Simulation summary

Within r²SCAN, Ac2MgZrO6 (space group P2_1/c) is found to have an electron mass parallel to the b-axis of 1.5 m_e, an electron effective mass at 3° from the c axis of 1.5 m_e and an effective mass of conduction electrons along a direction inclined 3° to the reciprocal lattice vector a* of 9.4 m_e. Tl2CaO2 (space group R-3m) was studied in r2SCAN+rVV10, where its me* in the ab plane equals 0.59 m_e and its electron effective mass along the c axis equals 2.5 m_e. C15H10ClFO3S (space group P-1) was studied in r2SCAN+rVV10, where its conduction-band effective mass at 8° to the b direction equals 3.6 m_e, its effective mass of conduction electrons along a direction inclined 12° to the reciprocal lattice vector a* equals 10 m_e and its electron m* at 14° relative to the a–b plane normal equals 28 m_e. PaOAt2 (space group R3m) was studied in r2SCAN+rVV10, where its me* in the ab plane equals 0.30 m_e. Rb2CrU3O12 (space group R-3m) was studied in r2SCAN+U, where its me* in the ab plane equals 5.2 m_e and its electron effective mass along the c axis equals 22 m_e. C13H13N5O6 (space group P-1) was studied in r2SCAN+rVV10, where its me* at 7° from [011] equals 4.3 m_e, its me* at 18° from [101] equals 28 m_e and its me* at 15° from [110] equals 32 m_e. Within r2SCAN+rVV10, K3Ag3CdBr8 (space group R-3m) is found to have a me* in the ab plane of 0.36 m_e and an electron effective mass along the c axis of 0.40 m_e. Within r²SCAN, KEuPO4 (space group Pnma) is found to have an electron mass parallel to the b-axis of 0.44 m_e, an electron effective mass along the c axis of 0.51 m_e and an effective electron mass in the a direction of 0.54 m_e. Tl2CoCl4 (space group P2_1/m) was studied in r2SCAN+U+rVV10, where its me* at 14° from [10−1] equals 8.0 m_e, its me* at 6° from [101] equals 26 m_e and its electron mass parallel to the b-axis equals 28 m_e. Within r²SCAN, K2Nb3O5Cl7 (space group C2/c) is found to have an electron mass parallel to the b-axis of 8.3 m_e, a me* at 5° from [10−1] of 13 m_e and an electron m* at 21° relative to the a–b plane normal of 28 m_e. Within r2SCAN+rVV10, CrTiV2O10 (space group P-4m2) is found to have a me* in the ab plane of 1.5 m_e and an electron effective mass along the c axis of 5.0 m_e. CaMnOSe (space group Cmc21) was studied in r²SCAN, where its electron effective mass along the c axis equals 0.72 m_e, its effective electron mass in the a direction equals 0.73 m_e and its electron mass parallel to the b-axis equals 0.76 m_e. ZnScMo3O8 (space group Cc) was studied in r2SCAN+U, where its effective electron mass in the a direction equals 1.4 m_e. Within r²SCAN, Na6OSe2 (space group P-3m1) is found to have a me* in the ab plane of 0.26 m_e and an electron effective mass along the c axis of 0.27 m_e. Within r2SCAN+rVV10, PaBr11 (space group P-1) is found to have a me* at 20° from [10−1] of 3.6 m_e and a me* at 3° from [1−11] of 23 m_e. PbSnBrCl3 (space group Cmcm) was studied in r2SCAN+rVV10, where its electron effective mass along the c axis equals 0.15 m_e and its effective electron mass in the a direction equals 2.4 m_e.